Computed values

With DFT (LDA), we obtain for Cu_i (q = 0) in Ge3Si7 (#160) (30-atom cell, Si-rich) (remark: doubtful: it includes the strain energy of another functional's geometry) a defect formation energy of 1.38 eV.
With PET-OMat-S+D3(BJ) (machine-learned potential), we obtain for a two-dimensional structure of BiSbTe3 (#12) (2 layers) a cleavage energy of 0.41 J/m2.
Calculations on Y substituting for Hf (site 1 of 2) in Hf2ZrSnO8 (Pmmm) (1 in 4) with DFT-r2SCAN (remark: doubtful: the moment doesn't fit the electron count, so bands are partly filled on this k-mesh) yield a net spin moment of the cell of 0.673 μB and a largest spin moment on one atom of 0.067 μB.
With DFT (LDA), we obtain for a (001)-oriented surface of Ti2NbN3 (#139) (6.4 Å film) a density of states within about 0.2 eV of the Fermi level of 0.343 states/eV per atom.